Calculated properties

Calculations on AlHfCu2 [P6_3/mmc, No. 194] with DFT-r2SCAN yield a bulk modulus of 146 GPa.

Calculations on Pd2BaAs2 [P4/nmm, No. 129] with DFT-r2SCAN yield a ΔHf of -0.84 eV/atom.

With DFT-HSE06, we obtain for PaLaSr2S6 [R3, No. 146] a theoretical band gap of 3.37 eV.

Calculations on Ga5Co2Ti [I4/mmm, No. 139] with DFT-r2SCAN yield a bulk modulus of 133 GPa.